r2SCAN run on Mg₃Pd₄As (space group R3̄m) finished: minimum Pd–As interatomic distance = 2.68 Å, minimum Mg–Pd interatomic distance = 2.71 Å
r2SCAN run on CaAg4P2 (space group R-3m) finished: minimum Ag–P interatomic distance = 2.59 Å, minimum Ca–P interatomic distance = 3.09 Å
r2SCAN run on NbRuIr₂ (space group P4/mmm) finished: nearest-neighbour Ir–Ir distance = 2.74 Å, minimum Nb–Ru interatomic distance = 2.74 Å
r2SCAN run on MnPt₄Al₃ (space group R3̄m) finished: minimum Pt–Al interatomic distance = 2.49 Å, minimum Mn–Pt interatomic distance = 2.74 Å
r²SCAN+rVV10 run on Tl₂AuTaS₄ (space group Fddd) finished: minimum Ta–S interatomic distance = 2.29 Å, minimum Au–S interatomic distance = 2.53 Å, minimum Tl–S interatomic distance = 3.22 Å
r²SCAN+rVV10 run on La₇OsCl₁₂ (space group R3̄) finished: minimum La–Os interatomic distance = 2.81 Å, minimum La–Cl interatomic distance = 2.88 Å
r2SCAN run on Sr₂MgAu₃In₄ (space group P4̄m2) finished: minimum Au–In interatomic distance = 2.72 Å, minimum Mg–In interatomic distance = 2.86 Å, minimum Sr–Au interatomic distance = 3.44 Å
r2SCAN run on NbMn₄Sn (space group F4̄3m) finished: nearest-neighbour Mn–Mn distance = 2.49 Å, minimum Mn–Sn interatomic distance = 2.92 Å, minimum Nb–Mn interatomic distance = 2.93 Å
r2SCAN run on PbAlF₅ (space group I4/m) finished: minimum Al–F interatomic distance = 1.78 Å, minimum Pb–F interatomic distance = 2.37 Å
r2SCAN run on AgInGaBi (space group F4̄3m) finished: minimum Ag–Bi interatomic distance = 3.14 Å, minimum Ag–In interatomic distance = 3.14 Å, minimum In–Ga interatomic distance = 3.14 Å
r2SCAN run on Mg₅Zr₇ (space group Cm) finished: nearest-neighbour Zr–Zr distance = 3.07 Å, nearest-neighbour Mg–Mg distance = 3.09 Å
r²SCAN+rVV10 run on RuSn₆Bi₂ (space group P6̄2m) finished: minimum Ru–Sn interatomic distance = 2.79 Å, minimum Sn–Bi interatomic distance = 3.21 Å
r2SCAN run on TaAlSi (space group Fdd2) finished: minimum Al–Si interatomic distance = 2.61 Å, minimum Ta–Si interatomic distance = 2.63 Å
r²SCAN+rVV10 run on K3Ac2ScS6 (space group C2/m) finished: minimum Sc–S interatomic distance = 2.67 Å, minimum Ac–S interatomic distance = 2.97 Å, minimum K–S interatomic distance = 3.15 Å
r2SCAN run on RuIrCu (space group P4/nmm) finished: nearest-neighbour Cu–Cu distance = 2.49 Å, minimum Ru–Ir interatomic distance = 2.63 Å
r2SCAN run on BaNiGa₆ (space group P4/mmm) finished: minimum Ni–Ga interatomic distance = 2.52 Å, nearest-neighbour Ga–Ga distance = 2.56 Å, minimum Ba–Ga interatomic distance = 3.34 Å